Simulation summary

The (100) surface of ScFe4As2 [P42/mnm] (10.4 Å film) was studied in HISS, where its calculated band gap equals 0.0 eV.

Within hybrid DFT (HSE06), YGe3 [Cmcm] is found to have a calculated band gap of 0.0 eV.

Within DFT (r2SCAN), TaSi2C3(110) [#36] (14.8 Å film) is found to have a calculated band gap of 0.0 eV.

Within hybrid DFT (HSE06), a slab model of the (100) surface of Zr2Ge (about 8 Å thick, with Si for the outermost Ge) is found to have a calculated band gap of 0.0 eV.

Within r²SCAN+D3(BJ), Sn2Se3 (tin sesquiselenide) [#166] is found to have a calculated band gap of 0.0 eV.

Within HISS+SOC, the (11-20) surface of Cd3S2Te [P3m1] (4.3 Å film) is found to have a calculated band gap of 3.3 eV.

NiAl2 [Fm-3m] was studied in hybrid DFT (HSE06), where its calculated band gap equals 0.0 eV.

The (110) facet of Zr (zirconium) [#225] (7.9 Å film) was studied in PBEsol+SOC, where its calculated band gap equals 0.0 eV. Experimentally, bulk Zr (hexagonal, P63/mmc) has a band gap of 0 eV (a metal, no gap).